{"compound": "a single Ta adatom at a close-packed step of W(110)", "method": "transition-state theory on PBEsol with r2SCAN+rVV10's prefactor", "remark": "the same calculation in r2SCAN+rVV10 missed its lab check on barriers", "k_hop,down per path (T = 25 °C) [s⁻¹]": 1.3e-23, "k_hop,down per path (T = 100 °C) [s⁻¹]": 1.6e-16, "k_hop,down per path (T = 250 °C) [s⁻¹]": 2e-08, "k_hop,down per path (T = 400 °C) [s⁻¹]": 0.00062}
{"compound": "a single Ir adatom at an A step (with a square microfacet), with In in every second site of its edge, of Ir(111)", "method": "transition-state theory on RPBE with r2SCAN+rVV10's prefactor", "remark": "the same calculation in r2SCAN+rVV10 missed its lab check on barriers; the adatom is metastable, as it's lower once it enters or rearranges the surface; the added element's arrangement is assumed", "k_hop,down per path (T = 25 °C) [s⁻¹]": 0.00038, "k_hop,down per path (T = 100 °C) [s⁻¹]": 0.54, "k_hop,down per path (T = 250 °C) [s⁻¹]": 2100, "k_hop,down per path (T = 400 °C) [s⁻¹]": 210000}
{"compound": "a single Mo adatom at a close-packed step of Rh(100)", "method": "transition-state theory on r2SCAN+rVV10 with PBEsol's prefactor", "remark": "this method missed its lab check on barriers; the program warned about an electronic state; the slab's magnetism may be an artefact", "k_hop,down per path (T = 25 °C) [s⁻¹]": 4.8e-18, "k_hop,down per path (T = 100 °C) [s⁻¹]": 4.6e-12, "k_hop,down per path (T = 250 °C) [s⁻¹]": 3.1e-05, "k_hop,down per path (T = 400 °C) [s⁻¹]": 0.19}
{"compound": "a single Mo adatom at a close-packed step, with Ru in every second site of its edge, of Mo(110)", "method": "transition-state theory on r2SCAN+rVV10", "remark": "this method missed its lab check on barriers; the slab's magnetism may be an artefact; the added element's arrangement is assumed", "k_hop,down per path (T = 25 °C) [s⁻¹]": 1.4e-06, "k_hop,down per path (T = 100 °C) [s⁻¹]": 0.0066, "k_hop,down per path (T = 250 °C) [s⁻¹]": 98, "k_hop,down per path (T = 400 °C) [s⁻¹]": 20000}
{"compound": "isolated Ru adatom at the B-type step of Ru(0001), triangular microfacet, with every third step-edge site occupied by Sn", "method": "transition-state theory on PBEsol", "remark": "the same calculation in r2SCAN+rVV10 missed its lab check on barriers; functionals disagree on its spin; the added element's arrangement is assumed", "k_hop,down per path (T = 25 °C) [s⁻¹]": 0.0046, "k_hop,down per path (T = 100 °C) [s⁻¹]": 4.3, "k_hop,down per path (T = 250 °C) [s⁻¹]": 10000, "k_hop,down per path (T = 400 °C) [s⁻¹]": 790000}
{"compound": "one Rh adatom at the triangular-microfaceted B step of the Cu(111) surface", "method": "transition-state theory on RPBE with r2SCAN+rVV10's prefactor", "remark": "the same calculation in r2SCAN+rVV10 missed its lab check on barriers; the adatom is metastable, as it's lower once it enters or rearranges the surface", "k_hop,down per path (T = 25 °C) [s⁻¹]": 0.031, "k_hop,down per path (T = 100 °C) [s⁻¹]": 19, "k_hop,down per path (T = 250 °C) [s⁻¹]": 28000, "k_hop,down per path (T = 400 °C) [s⁻¹]": 1.6e+06}
{"compound": "Al/Al(111), single adatom at a B-type step", "method": "transition-state theory on RPBE with r2SCAN+rVV10's prefactor", "remark": "the same calculation in r2SCAN+rVV10 missed its lab check on barriers; only a scale, as the barrier is under 3 kT", "k_hop,down per path (T = 250 °C) [s⁻¹]": 2e+11, "k_hop,down per path (T = 400 °C) [s⁻¹]": 3.4e+11}
{"compound": "single Ru adatom at a square-microfacet (A-type) step on the Pt(111) surface", "method": "transition-state theory on RPBE with PBEsol's prefactor", "remark": "the same calculation in r2SCAN+rVV10 missed its lab check on barriers; the adatom is metastable, as it's lower once it enters or rearranges the surface", "k_hop,down per path (T = 25 °C) [s⁻¹]": 11000, "k_hop,down per path (T = 100 °C) [s⁻¹]": 520000, "k_hop,down per path (T = 250 °C) [s⁻¹]": 4.4e+07, "k_hop,down per path (T = 400 °C) [s⁻¹]": 5.2e+08}
{"compound": "single Cu adatom at a B step (with a triangular microfacet) of fcc Co(111)", "method": "transition-state theory on RPBE", "remark": "the same calculation in r2SCAN+rVV10 missed its lab check on barriers", "k_hop,down per path (T = 25 °C) [s⁻¹]": 8100, "k_hop,down per path (T = 100 °C) [s⁻¹]": 380000, "k_hop,down per path (T = 250 °C) [s⁻¹]": 3.1e+07, "k_hop,down per path (T = 400 °C) [s⁻¹]": 3.5e+08}
{"compound": "single Ru adatom at a square-microfacet (A-type) step on the Ag(111) surface", "method": "transition-state theory on PBEsol with r2SCAN+rVV10's prefactor", "remark": "the same calculation in r2SCAN+rVV10 missed its lab check on barriers; the adatom is metastable, as it's lower once it enters or rearranges the surface", "k_hop,down per path (T = 25 °C) [s⁻¹]": 0.073, "k_hop,down per path (T = 100 °C) [s⁻¹]": 37, "k_hop,down per path (T = 250 °C) [s⁻¹]": 44000, "k_hop,down per path (T = 400 °C) [s⁻¹]": 2.2e+06}